With r2SCAN+rVV10, we obtain for a-AlHfSrOx (Al:Hf:Sr = 75:15:10) (remark: a learned potential made the glass) an average Al Born effective charge Z* of 2.74 e, an average Hf Born effective charge Z* of 4.40 e, an average O Born effective charge Z* of -1.95 e and an average Sr Born effective charge Z* of 2.50 e.
Calculations on a-Ge–Te–Se (22 at.% Ge, 23 at.% Te and 55 at.% Se) with r2SCAN+rVV10 (remark: a learned potential made the glass) yield an average Ge Born effective charge Z* of 2.46 e, an average Se Born effective charge Z* of -1.15 e and an average Te Born effective charge Z* of 0.42 e.